When trigonal Cd2HgZn3Te6 (space group P31m, no. 157) is calculated with LDA, the volume is 30.6 Å³/atom.
We ran HSE06 on orthorhombic Hf2TiNi2 (space group Immm, no. 71) (remark: doubtful: it includes the strain energy of another functional's geometry) and found that its formation energy is -0.29 eV/atom.
We ran PBEsol on cubic Li8Rh4AlGa3 (space group P-43m, no. 215) and found that its reflectance at 589 nm is 67.93 %, its refractive index at 589 nm is 1.631, its extinction coefficient at 589 nm is 3.663 and its extinction coefficient at 193 nm is 1.113.
When hexagonal Ni5Al (space group P-62m, no. 189) is calculated with WC, the density of states within about 0.4 eV of the Fermi level is 1.526 states/eV per atom, the spin polarisation near the Fermi level is -11.07 % and the largest spin moment on one atom is 0.119 μB.
We ran PBEsol on rhombohedral La2MnIr3 (space group R-3m, no. 166) and found that its density of states within about 0.4 eV of the Fermi level is 0.694 states/eV per atom, its spin polarisation near the Fermi level is -9.81 % and its largest spin moment on one atom is 2.857 μB.
We ran r2SCAN+rVV10 on the (110) surface of Hf5Co4Pd (space group P4/mmm) (8.8 Å film) (remark: doubtful: it includes the strain energy of another functional's geometry) and found that its surface energy is 2.28 J/m2.
We ran r²SCAN on a (001) slab of orthorhombic MnSbSe2Br (space group Pnma, no. 62) (12.7 Å film) (remark: not the ground state) and found that its surface energy is 0.22 J/m2.
When a neutral Te vacancy (next to 3 Cd and 1 Hg) in Cd3Hg2Te5 (space group Cm) (30-atom cell, from the pure elements) is calculated with HSE06, the formation energy is 2.07 eV.